Simulation summary

1. Ba2ZnO3 (space group C2/c): r2SCAN average net Bader charge per Ba atom 1.51 e, average net Bader charge per Zn atom 1.17 e, average net Bader charge per O atom -1.40 e
2. YSc3S6 (space group P21/m): r2SCAN average net Bader charge per Y atom 2.03 e, average net Bader charge per Sc atom 1.88 e, average net Bader charge per S atom -1.28 e
3. Sc6WSb2 (space group P-62m): r2SCAN average net Bader charge per Sc atom 1.36 e, average net Bader charge per W atom -3.97 e, average net Bader charge per Sb atom -2.09 e
4. Ni5Sb(PO4)6 (space group R3): r2SCAN+U average net Bader charge per Ni atom 1.51 e, average net Bader charge per Sb atom 3.25 e, average net Bader charge per P atom 3.89 e, average net Bader charge per O atom -1.42 e
5. Y3Rh4Ga2 (space group C2/m): r2SCAN average net Bader charge per Y atom 1.68 e, average net Bader charge per Rh atom -1.29 e, average net Bader charge per Ga atom 0.06 e
6. Fe7Ir (space group P4/mmm): r2SCAN average net Bader charge per Fe atom 0.18 e, average net Bader charge per Ir atom -1.24 e
7. Sc4Nb2Ge3C3 (space group C2/c): r2SCAN average net Bader charge per Sc atom 1.62 e, average net Bader charge per Nb atom 1.44 e, average net Bader charge per Ge atom -1.08 e, average net Bader charge per C atom -2.04 e
8. Ba2CoPaO6 (space group Fm-3m): r2SCAN+U average net Bader charge per Ba atom 1.57 e, average net Bader charge per Co atom 1.53 e, average net Bader charge per Pa atom 2.81 e, average net Bader charge per O atom -1.25 e